{"compound": "BaPtO3", "space_group": "P63mc", "method": "r²SCAN shifted to the HSE06 gap", "ordinary refractive index at 589 nm": 2.14, "refractive index at 589 nm for light polarized along c": 2.44}
{"compound": "GaAgGeS₄", "space_group": "P1", "method": "r²SCAN shifted to the HSE06 gap", "index of refraction at 40° to the a-axis for a wavelength of 589 nm": 2.44, "n (λ = 589 nm, E at 50° to b)": 2.45, "refractive index at 589 nm at 41° to the c axis": 2.48}
{"compound": "PdCs₂Se₂", "space_group": "Immm", "method": "r²SCAN+rVV10 shifted to the HSE06 gap", "na(589 nm)": 3.16, "refractive index along the b axis at 589 nm": 2.59, "refractive index at 589 nm for light polarized along c": 2.17}
{"compound": "Hf₃CaNa₂O₈", "space_group": "R3m", "method": "r²SCAN shifted to the HSE06 gap", "ordinary refractive index at 589 nm": 1.90, "refractive index at 589 nm for light polarized along c": 1.78}
{"compound": "NaIn2TiI6", "space_group": "P1", "method": "r²SCAN+U+rVV10 shifted to the HSE06 gap", "n (λ = 589 nm, E at 30° to b)": 2.50, "refractive index at 589 nm at 49° to the c axis": 2.57, "index of refraction at 55° to the a-axis for a wavelength of 589 nm": 2.88}
{"compound": "AgBSe₂", "space_group": "C2/c", "method": "r²SCAN+rVV10 shifted to the HSE06 gap", "refractive index along the b axis at 589 nm": 2.81, "refractive index at 589 nm for light polarized along c": 3.02, "n(589 nm) for E ⊥ bc": 3.20}
{"compound": "CoSb2O3Br2", "space_group": "P-1", "method": "r²SCAN+U+rVV10 shifted to the HSE06 gap", "refractive index at 589 nm at 32° to the c axis": 2.14, "n (λ = 589 nm, E at 23° to b)": 2.26, "index of refraction at 30° to the a-axis for a wavelength of 589 nm": 2.43}
{"compound": "Al₂MnCl₈", "space_group": "C2/c", "method": "r²SCAN+U+rVV10 shifted to the HSE06 gap", "n(589 nm) for E ⊥ bc": 1.70, "refractive index along the b axis at 589 nm": 1.72, "refractive index at 589 nm for light polarized along c": 1.72}
{"compound": "GeV₂O₄F₂", "space_group": "Pnma", "method": "r²SCAN+U shifted to the HSE06 gap", "na(589 nm)": 1.89, "refractive index along the b axis at 589 nm": 1.90, "refractive index at 589 nm for light polarized along c": 1.88}
{"compound": "Nd₂CN₂S₂", "space_group": "C2/m", "method": "r²SCAN shifted to the HSE06 gap", "refractive index along the b axis at 589 nm": 2.23, "refractive index at 589 nm at 21° to the c axis": 2.28, "index of refraction at 13° to the a-axis for a wavelength of 589 nm": 2.62}
{"compound": "Ta₃Zn₂Bi₃O₁₄", "space_group": "R3̄m", "method": "r²SCAN shifted to the HSE06 gap with spin–orbit coupling", "ordinary refractive index at 589 nm": 2.50, "refractive index at 589 nm for light polarized along c": 2.61}
{"compound": "BaLaAgO3", "space_group": "P21/m", "method": "r²SCAN shifted to the HSE06 gap", "n(589 nm, E ⊥ ab)": 2.03, "refractive index along the b axis at 589 nm": 2.09, "na(589 nm)": 2.10}
{"compound": "Ru₃PaBa₄O₁₂", "space_group": "Cm", "method": "r²SCAN shifted to the HSE06 gap", "n(589 nm, E ⊥ ab)": 2.53, "refractive index along the b axis at 589 nm": 2.19, "na(589 nm)": 2.58}
{"compound": "C₃₂H₃₂CuN₂O₁₀", "space_group": "P1̄", "method": "r²SCAN+rVV10 shifted to the HSE06 gap", "refractive index at 589 nm nearly normal to the ab plane": 1.62, "index of refraction at 38° to the a-axis for a wavelength of 589 nm": 1.74, "n (λ = 589 nm, E at 27° to b)": 2.00}
{"compound": "MnEuRbO₃", "space_group": "Cmcm", "method": "r²SCAN+U shifted to the HSE06 gap", "na(589 nm)": 0.23, "refractive index along the b axis at 589 nm": 1.59, "refractive index at 589 nm for light polarized along c": 0.13}
{"compound": "Cr4OF11", "space_group": "P1", "method": "r²SCAN+U shifted to the HSE06 gap", "n (λ = 589 nm, E at 55° to b)": 1.68, "refractive index at 589 nm at 38° to the c axis": 1.68, "n (λ = 589 nm, E at 43° to b)": 2.14}
{"compound": "C₇H₅NOS", "space_group": "P1̄", "method": "r²SCAN+rVV10 shifted to the HSE06 gap", "refractive index at 589 nm at 35° to the c axis": 1.71, "n(589 nm) for E ⊥ bc": 2.02, "n (λ = 589 nm, E at 46° to b)": 2.20}
{"compound": "RhCoHf₂Sb₂", "space_group": "Pm", "method": "r²SCAN shifted to the HSE06 gap", "refractive index along the b axis at 589 nm": 5.08, "index of refraction at 11° to the a-axis for a wavelength of 589 nm": 5.13, "refractive index at 589 nm at 21° to the c axis": 5.18}
{"compound": "CaCs₂GeI₆", "space_group": "P4/mmm", "method": "r²SCAN+rVV10 shifted to the HSE06 gap", "ordinary refractive index at 589 nm": 2.83, "refractive index at 589 nm for light polarized along c": 2.28}
{"compound": "TlH₄Cl", "space_group": "C2/m", "method": "r²SCAN+rVV10 shifted to the HSE06 gap", "n (λ = 589 nm, E nearly ⊥ bc)": 1.71, "refractive index along the b axis at 589 nm": 1.95, "refractive index at 589 nm at 8° to the c axis": 1.99}
{"compound": "Cu₃TeS₃F", "space_group": "R3m", "method": "r²SCAN shifted to the HSE06 gap", "ordinary refractive index at 589 nm": 4.24, "refractive index at 589 nm for light polarized along c": 2.88}
{"compound": "Pb₂SrS₃", "space_group": "Immm", "method": "r²SCAN shifted to the HSE06 gap with spin–orbit coupling", "na(589 nm)": 3.61, "refractive index along the b axis at 589 nm": 3.94, "refractive index at 589 nm for light polarized along c": 3.56}
{"compound": "Ta₂Bi₂SrO₉", "space_group": "Aea2", "method": "r²SCAN shifted to the HSE06 gap", "na(589 nm)": 2.23, "refractive index along the b axis at 589 nm": 2.23, "refractive index at 589 nm for light polarized along c": 2.25, "expt.": "Ta2Bi2SrO9 (Cmc21): refractive index = 2.25 (film, at 1064 nm)"}
{"compound": "Mo₂Cs₃O₈H", "space_group": "C2/m", "method": "r²SCAN shifted to the HSE06 gap", "refractive index at 589 nm nearly normal to the ab plane": 1.73, "refractive index along the b axis at 589 nm": 1.81, "index of refraction at 7° to the a-axis for a wavelength of 589 nm": 1.83}